PET-OMat-S (machine-learned potential) gives CaNi<sub>3</sub>Si<sub>2</sub> (space group P6/mmm, no. 191) a shear modulus (VRH average) of 67.93 GPa, a Young's modulus E in the Hill approximation of 172.8 GPa, a C11 of 188.6 GPa, a C12 of 72.00 GPa, a C13 of 90.91 GPa and a C33 of 275.0 GPa.
r2SCAN gives GaP (space group Pa-3, no. 205) a shear modulus (VRH average) of 64.74 GPa, a Young's modulus E in the Hill approximation of 153.8 GPa, a C11 of 168.2 GPa, a C12 of 38.99 GPa and a C44 of 64.82 GPa. In experiments on GaP (F-43m), the shear modulus is 56 GPa (polycrystal, 298 K) and the Young's modulus is 142 GPa.
SevenNet-0 (machine-learned potential) gives WSn2 (space group Fddd) a shear modulus (VRH average) of 29.85 GPa, a Young's modulus E in the Hill approximation of 82.89 GPa, a Poisson's ratio (Voigt–Reuss–Hill average) of 0.388, a polycrystalline longitudinal sound velocity of 3.874 km s⁻¹, a v<sub>t</sub> (polycrystal) of 1.656 km s⁻¹ and a Θ<sub>D</sub> (elastic) of 200.6 K.
PET-OMat-S (machine-learned potential) predicts that ordered Mg<sub>0.5</sub>Hg<sub>0.25</sub>Zn<sub>0.25</sub>S (space group R3m, no. 160) has a shear modulus (VRH average) of 20.49 GPa, a Young's modulus E in the Hill approximation of 54.78 GPa, a C11 of 87.17 GPa, a C12 of 40.06 GPa, a C13 of 37.31 GPa and a C33 of 100.3 GPa.
PET-OMat-S (machine-learned potential) predicts that AgCuZnSnSe<sub>4</sub> (space group C2, no. 5) (ordered C2 structure) has a shear modulus (VRH average) of 18.62 GPa, a Young's modulus E in the Hill approximation of 49.73 GPa, a highest zone-center phonon frequency of the computed cell of 218.3 cm⁻¹, an energy relative to the I-4 ordering of -2.618 meV/atom, a Poisson's ratio (Voigt–Reuss–Hill average) of 0.336 and a polycrystalline longitudinal sound velocity of 3.710 km s⁻¹.
MACE-MPA-0 (machine-learned potential) predicts that CoPd4Ni2Au (space group P4mm) has a shear modulus (VRH average) of 61.42 GPa, a Young's modulus E in the Hill approximation of 164.1 GPa, a C11 of 257.0 GPa, a C12 of 90.89 GPa, a C13 of 147.0 GPa and a C33 of 216.9 GPa.
r2SCAN+D3(BJ) gives C<sub>20</sub>H<sub>28</sub>F<sub>2</sub>O<sub>4</sub> (space group P2<sub>1</sub>/c, no. 14) a shear modulus (VRH average) of 5.76 GPa, a Young's modulus E in the Hill approximation of 14.77 GPa and a Poisson's ratio (Voigt–Reuss–Hill average) of 0.281.
PET-OMat-S+D3(BJ) (machine-learned potential) predicts that AgAuS (space group P1, no. 1) (P1 ordering, 62% unlike pairs) has a shear modulus (VRH average) of 6.71 GPa, a Young's modulus E in the Hill approximation of 19.11 GPa, a highest zone-center phonon frequency of the computed cell of 404.1 cm⁻¹, a Poisson's ratio (Voigt–Reuss–Hill average) of 0.424, a polycrystalline longitudinal sound velocity of 2.471 km s⁻¹ and a v<sub>t</sub> (polycrystal) of 0.897 km s⁻¹.
PET-MAD-S 1.6+D3(BJ) (machine-learned potential) gives ordered LiIn<sub>0.5</sub>Al<sub>0.5</sub>Se<sub>0.75</sub>S<sub>1.25</sub> (space group P1, no. 1) a shear modulus (VRH average) of 20.56 GPa, a Young's modulus E in the Hill approximation of 53.18 GPa, a Poisson's ratio (Voigt–Reuss–Hill average) of 0.293, a polycrystalline longitudinal sound velocity of 4.590 km s⁻¹, a v<sub>t</sub> (polycrystal) of 2.483 km s⁻¹ and a Θ<sub>D</sub> (elastic) of 294.2 K.
PET-OMat-S (machine-learned potential) gives TiMnIr (space group Imma, no. 74) a shear modulus (VRH average) of 82.94 GPa, a Young's modulus E in the Hill approximation of 219.4 GPa, a Poisson's ratio (Voigt–Reuss–Hill average) of 0.323, a polycrystalline longitudinal sound velocity of 5.303 km s⁻¹, a v<sub>t</sub> (polycrystal) of 2.712 km s⁻¹ and a Θ<sub>D</sub> (elastic) of 371.1 K.
PET-OMat-S (machine-learned potential) predicts that Sr<sub>4</sub>SbAsBr<sub>2</sub> (space group P2<sub>1</sub>/m, no. 11) has a shear modulus (VRH average) of 12.22 GPa, a Young's modulus E in the Hill approximation of 30.95 GPa, a Poisson's ratio (Voigt–Reuss–Hill average) of 0.266, a polycrystalline longitudinal sound velocity of 3.072 km s⁻¹, a v<sub>t</sub> (polycrystal) of 1.735 km s⁻¹ and a Θ<sub>D</sub> (elastic) of 173.8 K.
PET-OMat-S (machine-learned potential) gives MnCo<sub>5</sub>Ga<sub>6</sub> (space group Immm, no. 71) a shear modulus (VRH average) of 40.33 GPa, a Young's modulus E in the Hill approximation of 109.8 GPa, a Poisson's ratio (Voigt–Reuss–Hill average) of 0.361, a polycrystalline longitudinal sound velocity of 4.626 km s⁻¹, a v<sub>t</sub> (polycrystal) of 2.157 km s⁻¹ and a Θ<sub>D</sub> (elastic) of 313.6 K.
r2SCAN predicts that CsRb$_{3}$Gd$_{4}$Se$_{8}$ (space group R$\bar{3}$m) has a shear modulus (VRH average) of 23.00 GPa, a Young's modulus E in the Hill approximation of 57.36 GPa, a C11 of 72.39 GPa, a C12 of 20.07 GPa, a C13 of 22.01 GPa and a C33 of 67.00 GPa.
PBEsol predicts that HfZrN<sub>2</sub>O (space group I4mm, no. 107) has a shear modulus (VRH average) of 40.79 GPa, a Young's modulus E in the Hill approximation of 112.8 GPa, a C11 of 197.4 GPa, a C12 of 136.1 GPa and a C13 of 129.4 GPa.
PET-OMat-S (machine-learned potential) gives ordered NaIn<sub>0.5</sub>Al<sub>0.5</sub>Te<sub>2</sub> (space group I-4, no. 82) (remark: doubtful: it relaxed to a cell whose proportions differ from the given one's by over 8%) a shear modulus (VRH average) of 7.16 GPa, a Young's modulus E in the Hill approximation of 19.29 GPa, a C11 of 35.45 GPa, a C12 of 17.78 GPa, a C13 of 18.43 GPa and a C33 of 20.28 GPa.
CHGNet 0.3.0 (machine-learned potential) predicts that CaMn<sub>2</sub>NbO<sub>6</sub> (space group P1, no. 1) has a shear modulus (VRH average) of 30.29 GPa, a Young's modulus E in the Hill approximation of 82.47 GPa, a Poisson's ratio (Voigt–Reuss–Hill average) of 0.361, a polycrystalline longitudinal sound velocity of 5.558 km s⁻¹, a v<sub>t</sub> (polycrystal) of 2.590 km s⁻¹ and a Θ<sub>D</sub> (elastic) of 374.5 K.
SevenNet-0 (machine-learned potential) predicts that Zr<sub>7</sub>Mo (space group P4/mmm, no. 123) has a shear modulus (VRH average) of 4.27 GPa, a Young's modulus E in the Hill approximation of 12.62 GPa, a C11 of 123.0 GPa, a C12 of 92.16 GPa, a C13 of 83.17 GPa and a C33 of 82.25 GPa.
PET-OMat-S (machine-learned potential) predicts that PbMg<sub>2</sub>ZnTe<sub>4</sub> (space group Pmm2, no. 25) (remark: doubtful: the cell is unstable against strain in DFT) has a shear modulus (VRH average) of 6.25 GPa, a Young's modulus E in the Hill approximation of 17.58 GPa, a Poisson's ratio (Voigt–Reuss–Hill average) of 0.407, a polycrystalline longitudinal sound velocity of 2.888 km s⁻¹, a v<sub>t</sub> (polycrystal) of 1.145 km s⁻¹ and a Θ<sub>D</sub> (elastic) of 116.7 K.
PET-OMat-S (machine-learned potential) gives Mn<sub>2</sub>Ni<sub>3</sub>Ge (space group P6<sub>3</sub>/mmc, no. 194) a shear modulus (VRH average) of 61.98 GPa, a Young's modulus E in the Hill approximation of 161.1 GPa, a C11 of 227.2 GPa, a C12 of 70.06 GPa, a C13 of 83.47 GPa and a C33 of 286.5 GPa.
MACE-MPA-0 (machine-learned potential) gives ordered Ge<sub>0.875</sub>Sn<sub>0.125</sub> (space group P-43m, no. 215) a shear modulus (VRH average) of 32.60 GPa, a Young's modulus E in the Hill approximation of 83.71 GPa, a C11 of 95.05 GPa, a C12 of 49.40 GPa, a C44 of 41.39 GPa and a Poisson's ratio (Voigt–Reuss–Hill average) of 0.284.
MACE-MPA-0 (machine-learned potential) predicts that Rb2CdTiO4 (space group I-4) has a shear modulus (VRH average) of 13.06 GPa, a Young's modulus E in the Hill approximation of 35.53 GPa, a C11 of 79.78 GPa, a C12 of 23.85 GPa, a C13 of 37.83 GPa and a C33 of 40.43 GPa.
PET-OMat-S (machine-learned potential) predicts that Ta8Ni3Pt (space group I4/m) has a shear modulus (VRH average) of 78.74 GPa, a Young's modulus E in the Hill approximation of 210.2 GPa, a highest zone-center phonon frequency of the computed cell of 349.4 cm⁻¹, an energy relative to the P422 ordering of 6.273 meV/atom, a Poisson's ratio (Voigt–Reuss–Hill average) of 0.335 and a polycrystalline longitudinal sound velocity of 4.517 km s⁻¹.
PET-MAD-S 1.6 (machine-learned potential) gives HfZrAg (space group I4mm, no. 107) a shear modulus (VRH average) of 46.55 GPa, a Young's modulus E in the Hill approximation of 120.9 GPa, an energy relative to the P4/nmm phase of -5.16 meV/atom, a Poisson's ratio (Voigt–Reuss–Hill average) of 0.299, a polycrystalline longitudinal sound velocity of 4.028 km s⁻¹ and a v<sub>t</sub> (polycrystal) of 2.158 km s⁻¹.
PBEsol gives LiYNiSn (space group F-43m, no. 216) a shear modulus (VRH average) of 61.72 GPa, a Young's modulus E in the Hill approximation of 150.7 GPa, a C11 of 162.5 GPa, a C12 of 53.62 GPa and a C44 of 67.11 GPa.
PBEsol gives CsMgP (space group P4/nmm, no. 129) a shear modulus (VRH average) of 18.55 GPa, a Young's modulus E in the Hill approximation of 43.78 GPa, a C11 of 66.69 GPa, a C12 of 8.34 GPa and a C13 of 13.52 GPa.
MACE-MPA-0 (machine-learned potential) predicts that Fe5PtPd4 (space group Cmmm) has a shear modulus (VRH average) of 75.95 GPa, a Young's modulus E in the Hill approximation of 199.0 GPa, a Poisson's ratio (Voigt–Reuss–Hill average) of 0.310, a polycrystalline longitudinal sound velocity of 5.093 km s⁻¹, a v<sub>t</sub> (polycrystal) of 2.671 km s⁻¹ and a Θ<sub>D</sub> (elastic) of 368.7 K.
PET-OMAD-S (machine-learned potential) gives CuSnBi2 (space group I-42d) a shear modulus (VRH average) of 3.46 GPa, a Young's modulus E in the Hill approximation of 10.11 GPa, a C11 of 45.90 GPa, a C12 of 43.14 GPa, a C13 of 44.76 GPa and a C33 of 51.64 GPa.
MACE-MPA-0 (machine-learned potential) predicts that hcp Cu has a shear modulus (VRH average) of 46.21 GPa, a Young's modulus E in the Hill approximation of 124.0 GPa, a C11 of 200.0 GPa, a C12 of 117.9 GPa, a C13 of 75.40 GPa and a C33 of 235.4 GPa. Measurements on Cu (fcc, Fm-3m) find a shear modulus of 48.3 GPa. Measurements on Cu (phase not stated) find a Young's modulus of 121 GPa (75 K, storage modulus, DMA reference material).
SevenNet-0 (machine-learned potential) predicts that In2AsBi (space group I-42d) has a shear modulus (VRH average) of 10.15 GPa, a Young's modulus E in the Hill approximation of 27.80 GPa, a C11 of 47.49 GPa, a C12 of 31.96 GPa, a C13 of 29.10 GPa and a C33 of 43.97 GPa.
MACE-MPA-0 (machine-learned potential) gives Fe<sub>6</sub>PtPdIr<sub>2</sub> (space group P4mm, no. 99) (remark: not the ground state) a shear modulus (VRH average) of 78.92 GPa, a Young's modulus E in the Hill approximation of 205.9 GPa, a C11 of 288.0 GPa, a C12 of 65.81 GPa, a C13 of 162.2 GPa and a C33 of 236.3 GPa.
r2SCAN gives ordered Zn<sub>0.4</sub>Cd<sub>0.6</sub>S<sub>0.6</sub>Te<sub>0.4</sub> (space group R3m, no. 160) a shear modulus (VRH average) of 19.37 GPa, a Young's modulus E in the Hill approximation of 51.91 GPa, a C11 of 82.96 GPa, a C12 of 38.83 GPa and a C13 of 36.18 GPa.
rev-vdW-DF2 predicts that SrGeCl<sub>6</sub> (space group Fm-3m, no. 225) has a shear modulus (VRH average) of 8.11 GPa, a Young's modulus E in the Hill approximation of 21.91 GPa, a C11 of 64.21 GPa, a C12 of 4.85 GPa and a C44 of 1.98 GPa.